DFT (PBE) predicts that cubic InB₃N₄ in P-43m has a static dielectric constant ε_0 of 14.2. DFT (PBEsol) predicts that Mg3ZnF8 in Immm has a static dielectric constant ε_0 of 5.9. DFT (PBEsol) predicts that MgZn2O3 in I-4m2 has a static dielectric constant ε_0 of 8.3. DFT-LDA gives hexagonal LaScO₃ in P-6m2 a static dielectric constant ε_0 of 15.1. In experiments on LaScO3 (Pnma), the static permittivity is 30 (298 K).